Simulation summary

| compound | theory | remark | 0 K thermochemical threshold energy [eV] |
|---|---|---|---|
| the gas-phase dissociative ionization e⁻ + V(NtBu)H3 → V(NtBu)H2⁺ (rearranged) + H + 2 e⁻ | CCSD(T)//ωB97X-D3(BJ) | not checked against measurements; some of this molecule's thresholds have a large triples correction | 8.92 |